Mg3AsBr3 [Pm-3m, No. 221]; r2SCAN+rVV10; mean refractive index change per unit pressure -0.47 10⁻³ per GPa; stress-optical constant C$_{max}$ 7.62 per TPa; maximum acousto-optic figure of merit M$_2$ for longitudinal waves 1.25 10⁻¹⁵ s³/kg; highest value of the Brillouin figure n⁷p²/(ρv) 12.0 10⁻⁹ m² s/kg
SrPt2Ga2 [P4/nmm]; r2SCAN; formation energy from the elements -0.9 eV per atom
Mo3Pt [P21/m]; r2SCAN; theoretical density 12.94 g/cm3; cohesive energy 5.74 eV per atom; density of states at the Fermi level 0.622 per eV per atom
ZrIn$_2$ [Cmmm]; PBEsol; electron-phonon resistivity at 300 K 21 μΩ-cm
CaCo$_2$O$_4$ [P2$_1$/m]; r2SCAN+U; formation energy from the elements -1.9 eV per atom
CaIn$_5$Sn$_2$ [I4/mmm]; PBE; formation energy from the elements -0.2 eV per atom
SrGa$_4$As$_4$ [P$\bar{3}$m1]; HSE06; theoretical band gap 0.5 eV
ordered GaGe$_{0.5}$Si$_{1.5}$P [R3m]; r2SCAN; theoretical density 3.63 g/cm3; cohesive energy 4.03 eV per atom
ordered Hf$_{0.5}$Zr$_{0.5}$OSe [P2$_1$]; r2SCAN; theoretical density 7.72 g/cm3; energy relative to competing phases 70 meV per atom; cohesive energy 6.42 eV per atom
CsBrF$_2$ [P4/mmm]; HSE06; theoretical band gap 4.2 eV
CsAuBrCl2 [I4/mmm]; r2SCAN+rVV10; theoretical density 5.20 g/cm3; energy relative to competing phases 15 meV per atom; cohesive energy 2.95 eV per atom
Ra2ScPaO6 [Fm-3m, No. 225]; r2SCAN+rVV10; theoretical band gap 3.8 eV
CuO [P4$_2$/mmc]; r2SCAN; theoretical band gap 0.4 eV
monazite-type PbSeO$_4$; r2SCAN+rVV10; theoretical density 6.57 g/cm3; energy relative to competing phases -108 meV per atom; cohesive energy 3.96 eV per atom [expt.: density 6.37 g/cm³ (293 K)]
PbGe$_3$S$_4$ [Pm]; vdW-DF-cx; formation energy from the elements -0.4 eV per atom
Na$_2$Pd$_3$Ge$_5$ [Ibam]; a learned potential, at 300 K with vibrations, on a structure that the potential relaxed and DFT didn't; finite-temperature volume V at room temperature (MLIP, vibrations included) 18.38 A^3/atom
NaTcO3 [Pm-3m]; r2SCAN; total magnetic moment per atom 0.0 μB per atom
Sb$_3$AsO$_6$ [P1]; rev-vdW-DF2; theoretical density 5.16 g/cm3; energy relative to competing phases 21 meV per atom
ScTaCN [P4/nmm], wavelength: 633, thickness: 10; r2SCAN+rVV10, from the optical spectrum; Drude plasma frequency 4.90 eV
Sr(PF$_6$)Cl [Pnma]; r2SCAN; theoretical band gap 6.5 eV
BiMgO(BO$_3$) [Pnma]; HSE06, on the structure from r2SCAN+rVV10, of the electrons alone, at long wavelengths; n$_{HSE06}$ 1.897; birefringence at the HSE06 level 0.143
Rb$_2$AgCeCl$_6$ [Fm$\bar{3}$m]; r2SCAN+rVV10 (remark: the magnetic order is undecided); maximum on-site magnetic moment 0.98 Bohr magnetons; magnetic polarization J 0.04 T; magnetic energy difference ΔE = E$_{other}$ − E$_{FM}$ (lowest-energy other order) 0.0 meV per magnetic atom
Na$_2$LiSn$_3$ [I4$_1$/amd]; r2SCAN; formation energy from the elements -0.3 eV per atom
Heusler Pd$_2$HfAl; r2SCAN; average volume per atom 16 A^3/atom
ZnGaSnP3 [Cm]; HSE06; formation energy from the elements -0.3 eV per atom
RuC [F-43m]; r2SCAN; total magnetic moment per atom 0.0 μB per atom
CsNbS$_2$ [P6$_3$/mmc]; HSE06; theoretical direct gap E$_g$^dir 1.30 eV
La$_2$CuFeO$_6$ [Fm$\bar{3}$m]; r2SCAN+U; average volume per atom 12 A^3/atom
CaMg$_2$As$_2$ [P$\bar{3}$m1]; Boltzmann equation in r2SCAN; off-diagonal fraction κ$_{OD}$/κ$_L$ at room temperature (BTE, r2SCAN) 1 %; average lattice thermal conductivity at room temperature from the Boltzmann transport equation with r2SCAN 6.89 W m⁻¹ K⁻¹; ratio of κ$_L$ in the most conductive direction to that in the least conductive at room temperature (Boltzmann transport, r²SCAN) 1.23; lowest directional κ$_L$ at room temperature (r2SCAN, phonon BTE) 5.98 W m⁻¹ K⁻¹; average relative linewidth ⟨Γ/ω⟩ at room temperature from the r2SCAN phonon Boltzmann equation 1.0 %; lattice contribution to the thermal conductivity κ$_{lat}$ (300 K, 50 nm grains, r2SCAN) 4.1 W m⁻¹ K⁻¹
Li7Mn2O6F3 [R-3]; r2SCAN+U; formation energy from the elements -2.5 eV per atom
HgZnSiTe$_4$ [I$\bar{4}$]; r2SCAN+rVV10; lowest zone-center optical phonon frequency 41 cm^-1; highest phonon frequency at Γ with the non-analytical term correction 382 cm^-1
Li$_4$P$_2$S$_6$ [P$\bar{3}$1m]; the Bethe-Salpeter equation (on r2SCAN's bands); E$_b$^BSE (lowest singlet exciton) 0.297 eV